Calculated properties

According to PBEsol on HSE06 geometries, nitrogen on the oxygen site paired with nitrogen on the oxygen site in ZrSiO4 (zirconium silicate) in #141 (charge -1, spin 1/2, about C1 symmetry, nucleus: Zr with 7 O at 2.13 to 2.30 Å and 1 N at 2.16 Å, 2.16 Å from the atom with the most spin) (remark: this charge is never the stable one) has a site spin magnetisation (Voronoi-cell integration) of 0.005 electrons.

At the CCSD(T) with measured sublimation enthalpies and rev-vdW-DF2's formation energy of the solid level, the reaction ScCp3(g) + 5/4 SiH3Cl(g) → ScSi(s) + 3 CpH(g) + 1/4 SiHCl3(g) + 1/2 HCl(g) shows a ΔH(298 K) of reaction of 1.97 eV.

According to r2SCAN+rVV10, polar orthorhombic (Pca21) Hf0.25Zr0.75O2 with Mg on 3.12% of the cation sites and compensating vacancies on 1.56% of the O sites (stress-free, one quasi-random Zr24Hf7MgO63 cell, uniform polarization reversal with the polar and spacer layers swapping roles) (remark: not checked against measurements) has a ferroelectric switching barrier of 47.5 meV per formula unit, an energy of the switched state relative to the initial state, with the dopant sites unchanged of 17.7 meV per formula unit and a P_s along c (ΔP/2) of 50.3 μC/cm2.

At the r2SCAN level, I bound to the N vacancy in AlN2Ti in #141 (I next to 3 Al, 3 Ti and 10 N) (remark: rough, from a coarse k-mesh) shows an Ω_rel of 25.3 Å^3.

According to optB86b-vdW, a bilayer of GaSe-type GaInSe2 (Se-In-Ga-Se from the bottom) on SnSe2 sliding from AbC AbbA to AbC BccB stacking (stacking written from the bottom layer up, anion sites capitalized, lattice mismatch fully accommodated by strain) (remark: not checked against measurements; sensitive to the choice of valence shells) has an interlayer binding energy (in AbC AbbA stacking) of 19.99 meV/Å², a sliding barrier height leaving AbC AbbA stacking of 21.91 meV per unit cell, an interlayer sliding barrier per unit area leaving AbC AbbA stacking of 1.697 meV/Å^2, a sliding energy barrier per cell from AbC BccB stacking of 14.39 meV per unit cell and a peak interlayer shear stress (out of AbC AbbA stacking) of 363 MPa.

At the HSE06 level, yttrium on the zirconium site in ordered Hf0.5Zr0.5O2 in #7 (polar orthorhombic phase, Hf and Zr in alternate (001) planes, charge +1, spin 1, about C1 symmetry, nucleus: Zr with 7 O at 2.08 to 2.19 Å, 2.13 Å from the atom with the most spin) (remark: a lower, rearranged state exists) shows a ⁹¹Zr quadrupole coupling constant C_Q of 12.1 MHz, an EFG asymmetry (V_xx − V_yy)/V_zz of 0.62, a site spin magnetisation (Voronoi-cell integration) of -0.021 electrons, a local s-channel spin population (PAW-sphere projection) of -0.004 electrons, a local p-channel spin population (PAW-sphere projection) of -0.001 electrons and a d contribution to the site's PAW-sphere spin magnetisation of -0.016 electrons.

At the HSE06 on r2SCAN geometries level, an In atom (bonded to 5 O; 3.21 Å from the defect) at an O vacancy holding one H (charge -1; as H on metal; the missing O was bonded to 1 In, 2 Ga and 1 Zn; nearest metals Ga at 1.6 Å, Ga at 1.6 Å, Zn at 2.1 Å, In at 2.1 Å and In at 3.7 Å) in amorphous In-Ga-Zn oxide (In:Ga:Zn = 2:1:1) (remark: such values missed their lab check, which had only other elements; a learned potential made the glass; it may ionize in a larger cell; metals trap two of the electrons, and in HSE06 such forms are almost never as stable as charge +1) shows an indium-115 quadrupolar coupling C_Q of -140 MHz.

According to harmonic transition-state theory on r2SCAN+rVV10//rev-vdW-DF2, SiH3CH3(ads) → SiH2CH3(ads) + H(ads) on NiSi2(111) (Si termination, Si precoverage 15.6 nm⁻²) (cell cross-section 1.15 nm^2) (remark: the same calculation in rev-vdW-DF2 missed its lab check on clean surfaces' barriers) has a log10 k_fwd (s⁻¹) at 200 °C of 3.2, a log10 k_fwd (s⁻¹) at 300 °C of 4.7, a log10 k_fwd (s⁻¹) at 400 °C of 5.7 and a reactive sticking coefficient at 300 °C (log10) of -8.0.

According to r2SCAN+rVV10, a gain peak (mostly the rock of CH3 bonded to N; the lower in wavenumber of 2 such) in the infrared difference spectrum (after less before, reacting groups only, field normal to the surface, 20 cm-1 line width) of the step SiMe3(NMe2) → SiMe3* + NMe2* on bare Al(111) surface (supercell cross-section 1.1 nm²) (remark: such values missed their lab check in r2SCAN+rVV10; the product may have lower forms) has an ω_harm of 1136 cm^-1.

At the LAK on r2SCAN geometries level, an O atom (of a hydroxyl; neighbours Ga at 1.88 Å (which has 4 O), Ga at 1.91 Å (5 O); H at 0.997 Å; 1.0 Å from the defect) at interstitial H (charge +1; as a hydroxyl; nearest metals Ga at 2.5 Å, Ga at 2.6 Å, Ga at 2.6 Å, Ga at 2.7 Å and Ga at 3.3 Å) in amorphous Ga-Zn-O with Ga:Zn = 5:1 (remark: such values missed their lab check; a learned potential made the glass; includes a lasting rearrangement of the glass) shows a ¹⁷O quadrupole coupling C_Q (eQV_zz/h) of 6.29 MHz and an electric-field-gradient (EFG) asymmetry η of 0.53.

According to B2GP-PLYP-D3(BJ)//ωB97X-D3(BJ), gaseous La(NHMe)3 (name: tris(methylamido)lanthanum) (remark: not checked against measurements) has a vertical ionization potential of 7.61 eV, an adiabatic ionisation energy to the rearranged cation of 6.92 eV, an EA (adiabatic) of 0.19 eV and a vertical detachment energy of the anion of 0.31 eV.

According to HSE06-D3(BJ)//r2SCAN+rVV10, the ligand transfer F* + SnCl4 → Cl* + SnFCl3, which hands Cl to a top Zr atom (originally bonded to 5 F and 3 O) on fluorine-terminated m-ZrO2(-111) with a F surface density of 18.0 nm⁻² (1.33 nm^2 surface supercell) (remark: not checked against measurements; the starting site has a lower form; the surface is metastable, as it has a lower form) has an energy of the lowest-energy bound state located relative to the separated reactants of -0.84 eV.

At the transition-state theory on r2SCAN+rVV10 level, the reaction O-VO(OiPr)2* + H → O-VO(OiPr)* + iPrOH (ligand's removal by a hydrogen atom; following O-H* + VO(OiPr)3 → O-VO(OiPr)2* + iPrOH; the grafted V is bonded to one O of the surface) on hydroxylated α-cristobalite SiO2(101) with 4.9 single silanols per nm² (periodic surface cell, 1.63 nm²) (remark: not checked against measurements) shows a log10 r (r in s⁻¹ per free site), from the gas phase at 1 Torr and 100 °C of 3.4, a log10 r (r in s⁻¹ per free site), from the gas phase at 1 Torr and 200 °C of 3.8, a log10 r (r in s⁻¹ per free site), from the gas phase at 1 Torr and 300 °C of 4.1 and a log10 r (r in s⁻¹ per free site), from the gas phase at 1 Torr and 400 °C of 4.2.

According to HSE06, a threefold-coordinated N with a dangling bond (bonded to three Ga) near the Si3N4/GaN(1-100) interface (1.1 Å from interface 2 into the GaN, E_F at GaN valence-band top, chemical potential from the isolated H2 molecule) (remark: one site in one model; not checked against measurements) has a defect formation energy with the hydrogen-passivated site as the starting structure, charge 0 of 2.43 eV and a defect formation energy with the hydrogen-passivated site as the starting structure, charge -1 of 3.99 eV.

At the ωB97X-D3(BJ) level, the transition state for the gas-phase ligand-exchange reaction AlH(CH3)2 + SiF4 → AlH(CH3)F + SiF3CH3 (on the singlet potential energy surface) shows an abs(ν_imag) of 172 cm^-1 and a sum of Hirshfeld charges on the atoms of the first reactant of 0.03 e.

According to r2SCAN+rVV10, a surface Ti atom (bonded to 8 Si, and to 2 C of the adsorbate; level with the adsorbate-free surface's top heavy atom) beside intact adsorbed C2H2 on pristine C54 TiSi2(001) (0.64 nm⁻² coverage) (remark: the thin slab distorts; the surface is metastable, as it has a lower form) has a smallest bonded Ti–Si distance of 2.54 Å, a d_max(Ti–Si) of 2.86 Å, a closest Ti–C contact distance to the adsorbate of 2.34 Å and a length of the longest titanium–carbon bond to the adsorbed species of 2.35 Å.

According to optB86b-vdW on r2SCAN geometries, Ni on Al's site in RhAl in Pm-3m (remark: not checked against measurements) has a Ni impurity formation energy, referenced to bulk Ni and bulk Al of 1.59 eV.

According to r2SCAN-D4//ωB97X-D3(BJ), gas-phase Si2H6 activation by IrCl3 through oxidative addition to yield Ir(SiH3)2Cl3 (remark: the same calculation in ωB97M-V missed its lab check on transition metals' reaction enthalpies; a species has a lower, rearranged form; strong spin-orbit coupling is left out) has a Δ_rH(298 K) of -157.3 kJ mol⁻¹.

According to r2SCAN, an O atom (bonded to 2 In and 1 Zn; to 3 In and 1 Zn without the defect; 1.77 Å from the defect) at interstitial H (charge +1; as a hydroxyl; nearest metals Ga at 2.7 Å, In at 2.7 Å, In at 2.8 Å, In at 2.9 Å and In at 3.0 Å) in amorphous indium gallium zinc oxide with an atomic ratio of In:Ga:Zn = 4:1:1 (remark: such values missed their lab check; a learned potential made the glass; includes a lasting rearrangement of the glass) has a ¹⁷O quadrupole coupling C_Q (eQV_zz/h) of 3.04 MHz and an electric-field-gradient (EFG) asymmetry η of 0.51.

According to LAK on r2SCAN geometries, a Zn atom (bonded to 4 O; 2.96 Å from the defect) at an O vacancy holding one H (charge -1; as H on metal; the missing O was bonded to 4 Zn; nearest metals Zn at 1.6 Å, Zn at 1.7 Å, Zn at 1.7 Å, Zn at 2.2 Å and Zn at 3.5 Å) in amorphous Ga-Zn-O with Ga:Zn = 1:5 (remark: such values missed their lab check; a learned potential made the glass; metals trap two of the electrons, and in HSE06 such forms are almost never as stable as charge +1) has a ⁶⁷Zn C_Q of 32.5 MHz.

At the r2SCAN+rVV10 with HSE06 band edges level, hydrogen on the arsenic site in ordered AlSb0.5As0.5 in #115 (ordered alloy) (remark: spin-orbit coupling matters here, and is left out; a charge may not be stable) shows a (0/−1) thermodynamic transition level above the valence band edge of 1.30 eV and a (0/−1) thermodynamic transition level below the conduction band edge of 0.04 eV.

According to PBEsol, the S-decorated bcc Mo Σ11(113)[1-10] symmetric tilt GB (GB solute coverage = 1.01 atoms nm⁻²) (remark: the same calculation in r2SCAN missed its lab check) has a min. E_seg, E(most stable segregation site) − E(most stable site in bulk Mo) of -2.47 eV.

At the PBEsol + non-self-consistent spin-orbit coupling on rescaled r2SCAN geometries level, a free-standing (100) nanofilm (thickness 0.8 nm) of AuAl2 (purple plague) in #225 (5-atomic-layer slab, Al termination on both surfaces, 300 K, current ∥ [011]) (remark: not checked against measurements) shows a width-normalized ballistic conductance at ΔE_F = -0.2 eV of 7.50 G₀/nm, a width-normalized ballistic conductance at ΔE_F = -0.1 eV of 8.58 G₀/nm, a width-normalized ballistic conductance at ΔE_F = +0.1 eV of 8.42 G₀/nm and a width-normalized ballistic conductance at ΔE_F = +0.2 eV of 8.26 G₀/nm.

At the LDA level, polar orthorhombic (Pca21) Hf0.5Zr0.5O2 with Y on 6.25% of the cation sites and P on 6.25% of the cation sites (stress-free, one quasi-random Hf14Zr14Y2P2O64 cell, single domain, axis 1 the long one and 3 along the polarization as counted from fluorite) (remark: not checked against measurements) shows a piezoelectric charge coefficient (d31) of 0.0 pm/V, a piezoelectric charge coefficient (d32) of -3.7 pm/V, a piezoelectric charge coefficient (d15) of 1.9 pm/V and a piezoelectric charge coefficient (d24) of 11.6 pm/V.